First-principles data

HSE06+D3 run on Pb₂Bi₂Te₄S (space group P3̄m1, #164) finished: formation energy = -0.36 eV/atom
r2SCAN+rVV10 run on AuRhTe₄ (space group C2/m, #12) finished: formation energy = -0.28 eV/atom
DFT (r2SCAN) run on Lu₂AgAl₃ (space group R3̄m, #166) finished: formation energy = -0.47 eV/atom
r2SCAN+rVV10 run on ordered ZnTe₀.₂₅Se₀.₇₅ (space group I4̄2m, #121) finished: formation energy = -0.74 eV/atom
DFT (r2SCAN) run on NiAs-type NiSb finished: formation energy = -0.26 eV/atom [observed: formation enthalpy = -66 kJ/mol, or -0.342 eV/atom (hexagonal, 298 K)]
DFT (r2SCAN) run on V2Sb (space group I4/mmm), no spin finished: formation energy = -0.18 eV/atom
r2SCANh run on CaZn₃₁O₁₆S₁₆ (space group C2, #5) finished: formation energy = -1.31 eV/atom
DFT (r2SCAN) run on Ir₃₂In₁₅SiB₃₂ (space group C2/m, #12) finished: formation energy = -0.22 eV/atom
DFT (r2SCAN) run on V₂Al (space group Fmmm, #69) finished: formation energy = -0.18 eV/atom
DFT (r2SCAN) run on Cr₂SiB₂ (space group Cmmm, #65) finished: formation energy = -0.33 eV/atom
DFT (r2SCAN) run on Cs₂TiTe₃O₁₂ (space group R3̄m, #166) finished: formation energy = -1.72 eV/atom
DFT (r2SCAN) run on NiPd (space group R3̄m, #166) finished: formation energy = 0.03 eV/atom
r2SCAN+rVV10 run on B3 MgSe finished: formation energy = -1.45 eV/atom [observed: MgSe (NaCl type (B1), Fm-3m): formation enthalpy = -272 kJ/mol, or -1.41 eV/atom (298 K)]
DFT (r2SCAN) run on Sr₄CoIr₃O₁₂ (space group P1̄, #2) finished: formation energy = -1.88 eV/atom
DFT (r2SCAN) run on Ca₂Co₂Cl (space group P6₃/mmc, #194) finished: formation energy = -0.78 eV/atom
DFT (r2SCAN) run on BaIr2B2 (space group I4/mmm) finished: formation energy = -0.61 eV/atom
DFT (r2SCAN) run on SrPdIn (space group Pnma, #62) finished: formation energy = -0.72 eV/atom
DFT (r2SCAN) run on YIrO4 (space group P2/c) finished: formation energy = -2.04 eV/atom
DFT (r2SCAN) run on HfVGe (space group I4/mmm, #139) finished: formation energy = -0.69 eV/atom
DFT (r2SCAN) run on Sr2PdGa3 (space group P-6m2) finished: formation energy = -0.63 eV/atom
r2SCAN+rVV10 run on YTaC2 (space group R-3m) finished: formation energy = -0.66 eV/atom
DFT (r2SCAN) run on CoGaSn (space group F4̄3m, #216) finished: formation energy = 0.00 eV/atom
hybrid DFT (HSE06) run on Gd₁₅LuCu₁₆O₄₈ (space group R3, #146) finished: formation energy = -1.94 eV/atom
DFT (r2SCAN) run on PaVO5 (space group C2/c) finished: formation energy = -3.18 eV/atom